When Ir₆MnNb (space group P6̄m2) is calculated with r2SCAN meta-GGA, the maximum local spin magnetic moment μ_spin within a sphere is 3.52 μB.

We ran r2SCAN meta-GGA on YZnB5O10 (space group P21/c) and found that its V/N is 9 Å^3/atom.

We ran r2SCAN+rVV10 on TiGaBa₂Te₅ (space group Cmc2₁) and found that its Ti quadrupolar coupling constant C_Q (absolute value) is 35.6 MHz and its position of the highest-frequency peak in the titanium NQR spectrum is 7.59 MHz.

When SnPd₈Fe₂ (space group C2/m) is calculated with r2SCAN meta-GGA, the mean Bader basin volume V_Bader of Fe is 10.7 Å3, the mean Bader basin volume V_Bader of Pd is 16.0 Å3 and the mean Bader basin volume V_Bader of Sn is 15.6 Å3.

We ran r2SCAN with spin–orbit coupling on RbFr₃Te₂ (space group P4̄m2) and found that its spin splitting ΔE_VB is 3 meV, its linear-in-k valence-band spin-splitting parameter is 0.06 eV Å and its conduction-band spin splitting is 0.00 meV.

When Sr2EuCu2GaO7 (space group Ima2) is calculated with r2SCAN+U, the principal EFG component V_zz at the Sr site is -3.24 ×10²¹ V/m², the Sr-site field-gradient asymmetry parameter is 0.71, the Sr quadrupolar coupling constant C_Q (absolute value) is 23.9 MHz, the position of the highest-frequency peak in the strontium NQR spectrum is 3.82 MHz, the principal EFG component V_zz at the Cu site is -10.7 ×10²¹ V/m² and the Cu-site field-gradient asymmetry parameter is 0.04.

We ran r2SCAN meta-GGA on CaCu2In3 (space group Cmcm) and found that its electronic DOS at the Fermi energy is 0.21 per eV per atom.

We ran r2SCAN+U shifted to the HSE06 gap on Ca2MnAl2Si3O13 (space group P21/m) and found that its long-wavelength refractive index is 1.81, its high-frequency relative permittivity is 3.29, its n at 589 nm is 1.86, its optical anisotropy Δn in the long-wavelength limit is 0.044, its double refraction for 589 nm light is 0.068 and its direct optical absorption onset E_onset at 1 μm⁻¹ is 1.50 eV.

We ran r2SCAN meta-GGA on Ba₈Sb (space group I4/mmm) and found that its principal EFG component V_zz at the Sb site is -15.0 ×10²¹ V/m², its Sb-site field-gradient asymmetry parameter is 0.07, its Sb quadrupolar coupling constant C_Q (absolute value) is 197 MHz and its position of the highest-frequency peak in the antimony NQR spectrum is 59.1 MHz.

When SnIn₂ (space group I4/mmm) is calculated with r2SCAN meta-GGA, the electronic DOS at the Fermi energy is 0.47 per eV per atom.

When VRb₃S₃ (space group P2₁/c) is calculated with r2SCAN+rVV10, the formation enthalpy is -1.4 eV per atom.

When La₃LiB₂O₈ (space group P3̄m1) is calculated with r2SCAN meta-GGA, the mean Bader basin volume V_Bader of Li is 2.8 Å3, the mean Bader basin volume V_Bader of La is 17.2 Å3, the mean Bader basin volume V_Bader of B is 1.2 Å3 and the mean Bader basin volume V_Bader of O is 12.2 Å3.

We ran r2SCAN meta-GGA on SrMg3SnN4 (space group Cm) and found that its single-crystal elastic constant C44 is 53.0 GPa, its single-crystal elastic constant C55 is 78.3 GPa, its single-crystal elastic constant C66 is 48.8 GPa, its single-crystal elastic constant C15 is 16.8 GPa, its single-crystal elastic constant C25 is -2.5 GPa and its single-crystal elastic constant C35 is 2.2 GPa.

We ran r2SCAN meta-GGA on Ba8IrAu2 (space group C2/m) and found that its electronic DOS at the Fermi energy is 0.63 per eV per atom.

When TcNpBaO₆ (space group P312) is calculated with r2SCAN meta-GGA, the hole effective mass in the ab plane is 2.6 m_e.

When C₁₁H₇ClFN₃O (space group Cc) is calculated with r2SCAN+rVV10, the mean Bader charge on carbon atoms is 0.44 e, the mean Bader charge on hydrogen atoms is 0.17 e, the mean Bader charge on oxygen atoms is -1.22 e, the mean Bader charge on nitrogen atoms is -1.30 e, the mean Bader charge on chlorine atoms is -0.24 e and the mean Bader charge on fluorine atoms is -0.69 e.

When RuSbTe (space group Pmn21) is calculated with r2SCAN meta-GGA, the compression modulus is 115 GPa.

When NaCmSe₂ (space group R3̄m) is calculated with r2SCAN+rVV10, the V/N is 26 Å^3/atom.

When Gd2Mo3O12 (space group Pba2) is calculated with r2SCAN meta-GGA, the electron effective mass m_e* along the c direction is 2.4 m_e, the electron mass parallel to the b-axis is 3.8 m_e and the electron mass parallel to the a-axis is 3.8 m_e.

We ran r2SCAN meta-GGA on In₃Pt₄Sr₂Ge (space group P4̄m2) and found that its N(E_F) including spin-orbit coupling is 0.44 per eV per atom.

When Y2O2Se (space group P63/mmc) is calculated with r2SCAN meta-GGA, the single-crystal elastic constant C11 is 197 GPa, the single-crystal elastic constant C12 is 86.7 GPa, the single-crystal elastic constant C13 is 71.1 GPa, the single-crystal elastic constant C33 is 219 GPa and the single-crystal elastic constant C44 is 72.5 GPa.

When VP4O12 (space group C2/c) is calculated with HSE06 hybrid DFT, the calculated E_g is 3.2 eV.

When MoEuO₄F (space group P2₁/c) is calculated with r2SCAN meta-GGA, the 300 K effective density of valence-band states N_V is 8.8e+20 cm^-3, the ΔE to next VB (same spin) is 0.00 eV and the splitting between the highest spin-up and highest spin-down valence states is 0.23 eV.

When Rb₂FeO₄ (rubidium ferrate(VI)) (space group Pnma) is calculated with r2SCAN+U, the hole eff. mass (b direction) is 7.2 m_e.